First-principles data

crystal & space group & case & functional & root-mean-square displacement of atoms from their ideal lattice positions [Å] & largest principal strain against the equal-volume perfect lattice in any cell, good to 2 points [%] \\
\hline
Ir & Fm-3m, No. 225 & indium atoms randomly occupying iridium lattice sites, 2.9 per 100 lattice sites & PBEsol & 0.04 & 0.1 \\